First-principles data

compound & space group & method & remark & enthalpy of formation [eV per atom] \\
\hline
AuLi & Pmma & PBEsol & - & -0.5 \\
Ni$_4$RhFe & Amm2, orthorhombic & HSE06 & doubtful: the cell isn't fully relaxed & -0.2 \\
CuRhZr$_4$ & Cmmm, orthorhombic & PBEsol & - & -0.4 \\
VTaC & P31m, trigonal & GAM & - & -0.2 \\
ZnNi$_2$FeN & P4/mmm, tetragonal & HSE06 & - & -0.2 \\
Al$_4$CdSb$_4$Se & R3m, rhombohedral & PBEsol & - & -0.2 \\
GaInCu$_2$Se$_3$S & P1, triclinic & PBEsol & - & -0.5 \\
PtCsRbC$_2$ & P3m1, trigonal & PET-MAD-S 1.6 (machine-learned potential) & - & -0.2 \\